Compound	Space group	Theory	Result
CsNaPtBi2	Cmcm	r2SCAN+rVV10	m_h* (∥ c) 0.37 m_e; hole effective mass along [010] 4.2 m_e; hole effective mass along a 7.8 m_e
Sn2Se3 (tin sesquiselenide)	Pnma	r2SCAN+rVV10	hole effective mass along a 0.43 m_e; hole effective mass along [010] 0.83 m_e; m_h* (∥ c) 1.3 m_e